When a Ga atom (with a share of the trapped electrons; neighbours O at 1.88, 1.93, 2.01 and 2.31 Å; nearest metal Ga at 2.45 Å; 2.81 Å from the defect) at an O vacancy holding one H (charge -1; as H on metal; the missing O was bonded to 2 In and 2 Ga; nearest metals Ga at 2.3 Å, In at 2.3 Å, Ga at 2.5 Å, In at 2.7 Å and Ga at 2.8 Å) in a-InGaO (In:Ga = 1:1) is calculated with r²SCAN (remark: such values missed their lab check; a learned potential made the glass; it may ionize in a larger cell; metals trap two of the electrons, and in HSE06 such forms are almost never as stable as charge +1; the sign means little, as η is near 1), the C_Q(⁷¹Ga) is -21.9 MHz and the EFG asymmetry parameter η is 0.93.

When a Ru-for-Si substitution (Ru_Si) in hexagonal palladium silicide [P-62m] (lowest-energy inequivalent site, rich limits bounded by the elemental phases or spontaneous vacancy formation, competing compounds not considered) is calculated with optB86b-vdW on r2SCAN geometries (remark: not checked against measurements), the heat of solution of bulk ruthenium at the Pd-rich limit is 1.67 eV and the heat of solution of bulk ruthenium at the Si-rich limit is 3.69 eV.

We ran GGA-PBEsol on Cl randomly substituted for Al in tetragonal titanium trialuminide [I4/mmm] (tetragonal D022, Al-site defect fraction 8%, equivalent to 6.2 in every 100 lattice sites) and found that its RMS atomic displacement from lattice sites is 0.16 angstrom and its greatest principal strain in any simulation cell with respect to the perfect crystal of equal volume, uncertain by ≤2 points is 1.2 %.

We ran r2SCAN+rVV10 on rev-vdW-DF2 geometries on an ordered monolayer of the thiol C12H23F3S (R-SH → RS* + ½ H2, R = 12,12,12-trifluorododecyl) on bare Ta(110) substrate (packing density 3.72 molecules/nm², 2 per supercell) (remark: not checked against measurements) and found that its SAM formation energy per molecule vs the unfunctionalized surface and gas-phase precursor (negative if exothermic) is -4.15 eV and its substrate workfunction (WF) before SAM deposition is 5.01 eV.

When the reaction Si-H + HBr → Si-Br + H2 of one molecule with one Si-H bond in hydrogenated amorphous silicon carbide (SiC:H) with 42% H (modelled as Si40C44H60) (at one 1.5 Å bond picked for a low transition state, with the attacked Si bonded to 1 H and 3 C, and the leaving H to 1 Si) is calculated with r2SCAN+rVV10 (remark: not checked against measurements; the glass is a bond-switching model), the insertion energy of the intact molecule from the gas phase to a site beside the bond in the empty glass is -0.30 eV.

We ran GGA-PBEsol on monoclinic (P21/c) HfO2 with Al on 3.12% of the cation sites, Y on 3.12% of the cation sites and compensating vacancies on 1.56% of the O sites (stress-free, one quasi-random Hf30AlYO63 cell) (remark: not checked against measurements) and found that its E − E_Pca2_1 is -57.9 meV per formula unit.

We ran PBEsol ΔSCF on r2SCAN geometries on the F-vacancy pair (F_O–V_O) in quartz-type germanium dioxide (charge +1, atom: O with 3 Ge at 1.85 to 2.04 Å, 2.0 Å from the defect) (remark: such values missed their lab check) and found that its O 1s core-level binding energy shift from the defect-free crystal is 1.71 eV.

When a Ni-for-La substitution (Ni_La) in hexagonal lanthanum oxide [P-3m1] (total spin moment of 1 μB in the -2 charge state and 0 μB in the -3 charge state) is calculated with r²SCAN (remark: it has rearranged away from the named sites), the configuration-coordinate difference ΔQ between the q = -2 and q = -3 equilibrium geometries is 5.06 amu^½ Å and the maximum ionic displacement between the -2 and -3 charge states is 0.50 angstrom.

When PtSSe/HfS2 heterobilayer (top/bottom) in AbC/CaB stacking, upper layer S-Pt-Se bottom to top (site letters run upward, cations lowercase and anions uppercase, layers constrained to equal in-plane lattice constants) is calculated with LDA (remark: not checked against measurements), the E_rel (reference: AbC AbC stacking) is 96.91 meV per unit cell, the vertical separation between the closest atomic planes of neighboring layers is 3.452 angstrom and the electrostatic potential difference (vacuum above minus vacuum below) is 797.9 mV.

We ran harmonic transition-state theory on RPBE//rev-vdW-DF2 on *MoO2Br2 → *MoOBr2 + *O on NH*-precovered Mo(110), 10.7 NH* nm⁻² (supercell area of 1.12 nm²) (remark: the layer rearranges into a higher form than its reference, and a lower one may exist; the barrier may be far too high, as the path may not begin at the reactant's lowest pose; may be too fast, as any rise to the separated fragments isn't counted) and found that its 200 °C forward rate constant, log10(k/s⁻¹) is -1.2, its 300 °C forward rate constant, log10(k/s⁻¹) is 1.2 and its 400 °C forward rate constant, log10(k/s⁻¹) is 2.9.

We ran HSE06 ΔSCF on r2SCAN+rVV10 geometries on a Mo atom (in a molecule with no bond to the surface; bonded to 12 C) of intact adsorbed Mo(C6H6)2 on α-cristobalite SiO2(101) with 4.9 single silanols per nm² (coverage 0.61 per nm²) (remark: not checked against measurements; less sure for a transition metal in a compound) and found that its Mo 3d5/2 BE shift from Mo with 12 bonded C neighbors in Mo(C6H6)2 vapor is 0.16 eV.

We ran optB88-vdW//rev-vdW-DF2 on the surface reaction SiH3CH3* → CH3* + SiH3* on NiSi(111) (Ni/Si termination) precovered with 0.6 iPr-dad/nm² (1.54 nm² cell, iPr-dad: 1,4-diisopropyl-1,4-diazabutadiene) (remark: the same calculation in rev-vdW-DF2 missed its lab check on clean surfaces' barriers; a lower path, on which other bonds change too, may exist) and found that its reverse activation barrier from the separately adsorbed products is 2.96 eV and its apparent activation energy relative to the gas-phase reactant is 1.31 eV.

When a Pd-for-Ti substitution (Pd_Ti) in rutile titanium dioxide [P42/mnm] (charge +2, spin 1, about Cs symmetry, nucleus: Pd with 6 O at 1.94 to 1.97 Å, part of the defect, 1.94 Å from the atom with the most spin) is calculated with r2SCAN on HSE06 geometries (remark: a lower, rearranged state exists), the local spin population from Voronoi analysis is 0.218 electrons.

When an O atom (bonded to 3 Ga; 3.48 Å from the defect) at an O vacancy with one H 2.6 Å away (charge -1; as H on metal; the missing O was bonded to 1 Ga and 3 Zn; the metals nearest to the vacant site are Ga at 1.5 Å, Zn at 1.7 Å, Zn at 1.8 Å, Zn at 3.0 Å and Ga at 3.3 Å) in amorphous In-Ga-Zn oxide (In:Ga:Zn = 1:3:2) is calculated with LAK on r2SCAN geometries (remark: such values missed their lab check; a learned potential made the glass; metals trap two of the electrons, and in HSE06 such forms are almost never as stable as charge +1), the electric quadrupole coupling constant C_Q of the O-17 nucleus is 5.23 MHz.

When a Ge vacancy near the SiO2/Si0.75Ge0.25(110) interface (Si0.75Ge0.25 strained to Si) (4.6 Å into the Si0.75Ge0.25 from interface 2, site bonded to 4 Si) is calculated with HSE (remark: one site in one model; the defect moves or rebonds away from this site; this method missed its lab check), the (+1/-2) charge transition level above the VBM of Si0.75Ge0.25 is 0.38 eV, the (+1/-2) charge transition level below the CBM of Si0.75Ge0.25 is 0.52 eV, the Et − Ev (+1/-2), a-SiO2 is 4.24 eV and the CTL (+1/-2) depth below the a-SiO2 CBM is 3.23 eV.

When the reaction CH3OH* → CH3* + OH* on Rh(211) precovered with 1.7 (MeCp) per nm² (supercell area of 1.78 nm²) is calculated with r2SCAN+rVV10//rev-vdW-DF2 (remark: the same calculation in rev-vdW-DF2 missed its lab check on clean surfaces' barriers; the layer has a lower arrangement that the search missed; a lower path, on which other bonds change too, may exist; the slab's lower magnetic state isn't used; the clean surface's cell may differ in width), the transition-state destabilisation relative to the clean surface, both energies referenced to the gas (positive = less stable) is 0.23 eV.

We ran transition-state theory on HSE06-D3(BJ)//r2SCAN+rVV10 on the reaction F* + H* → HF(g) (recombinative desorption) at two neighbouring top atoms (Ge-F and Sn-H) on otherwise H-covered Ge(111) (1.25 nm² cell) (remark: r2SCAN+rVV10 missed its lab check on barriers) and found that its log10 k (k in s⁻¹) at 300 °C is -1.3, its log10 k (k in s⁻¹) at 400 °C is 0.8 and its log10 k (k in s⁻¹) at 500 °C is 2.4.

We ran r²SCAN on MgF2 [P42/mnm] (rutile-type structure, in tension along [001], other stresses relaxed) and found that its transverse strain ε⊥ orthogonal to [100] and the load under an applied tensile strain of 15% is -3.5 % and its transverse strain ε⊥ orthogonal to [100] and the load under an applied tensile strain of 17.5% is -4.0 %.

We ran RPBE on r2SCAN+rVV10 geometries on a shorted metal-ferroelectric-metal structure of Pca2_1 Hf0.5Zr0.5O2(111) with Ru(0001) as top and bottom electrodes (6 cation planes thick, ordered alloy, hcp Ru strained to fit the film, abrupt single-domain model, polarization counted from cubic fluorite, with Mo in place of the metal of the electrode's first plane at its top interface) (remark: not checked against measurements) and found that its interface-averaged electron Schottky barrier in the up-polarized state minus that in the down-polarized state is -0.07 eV and its up-polarity energy with respect to down polarity is 0.09 J/m².

We ran r2SCAN+rVV10 on a Ta atom (in C6H18N3Ta; bonded to 3 N, and to 2 O of the surface) of the adsorbed product of the step O-H* + O-Ta(NMe2)4* → (O)2Ta(NMe2)3* + HNMe2 (earlier: Ta(NMe2)5 binds at O-H and loses NMe2 as HNMe2) on amorphous InGaZnO4 with 6.9 OH groups/nm² (coverage = 0.86/nm2) (remark: one small patch, and a learned potential made the glass; the surface is metastable, as it has a lower form; the product may have lower forms) and found that its smallest bonded Ta–N distance is 1.94 angstrom, its longest Ta–N bond length is 2.01 angstrom, its shortest Ta–O_surf bond distance is 1.99 angstrom, its longest adsorbate–surface Ta–O bond is 2.02 angstrom and its z coordinate relative to the highest non-hydrogen atom of the slab without adsorbate is 0.9 angstrom.

We ran r2SCAN+rVV10 on a 2-atom iron nucleus on the surface of monolayer MoTe2 (energetically best mounded or standing shape) (remark: an atom lies within the surface) and found that its shortest Fe-Fe distance in the cluster is 2.47 angstrom, its distance to the nearest surface Mo atom is 2.38 angstrom, its overall charge state of the cluster from Bader charge analysis is 0.48 e, its Σm_Hirshfeld over the cluster atoms (spin only) is 5.4 μ_B and its cluster adhesion energy referenced to the unrelaxed gas-phase cluster in its supported shape (positive means bound) is 3.14 eV.

We ran LAK on r2SCAN geometries on an O atom (bonded to 4 In; 3.46 Å from the defect) at interstitial H (charge +1; as a hydroxyl; nearest metals In at 2.6 Å, In at 2.7 Å, In at 2.7 Å, Ga at 2.8 Å and In at 3.0 Å) in a-InGaZnO (In:Ga:Zn = 3:2:1) (remark: such values missed their lab check; a learned potential made the glass) and found that its electric quadrupole coupling constant C_Q of the O-17 nucleus is 2.68 MHz.

We ran CCSD(T)//ωB97X-D3(BJ) on gaseous MnCpF (name: (cyclopentadienyl)fluoromanganese) (remark: not checked against measurements; spin-contaminated) and found that its adiabatic ionization potential is 8.32 eV and its vertical electron affinity is 0.15 eV.

When the C-Zn pair (C_Al–Zn_Al) in α-alumina [R-3c] (charge -1, spin 1/2, about C1 symmetry, nucleus: Al with 6 O at 1.75 to 2.06 Å, 3.1 Å from the atom with the most spin) is calculated with PBEsol on HSE06 geometries (remark: the isotropic part lacks core polarization), the isotropic hyperfine parameter a for ²⁷Al is 30.3 MHz and the ²⁷Al dipolar hyperfine coupling b (A∥ = a_iso + 2b) is 2.10 MHz.